Simulation summary

formula; case; functional; remark; oxygen-17 quadrupolar coupling C_Q [MHz]
melt-quenched amorphous InGaZnO4 (quench rate 270 K/ps); "O atom (bonded to 2 In and 1 Ga; 2.94 Å from the defect) at an O vacancy (charge 0; the missing O was bonded to 1 In and 2 Ga; nearest metals Ga at 1.7 Å, In at 2.0 Å, Ga at 2.1 Å, Ga at 3.0 Å and Zn at 3.3 Å)"; HSE06 on r2SCAN geometries; "such values missed their lab check; a learned potential made the glass"; 4.25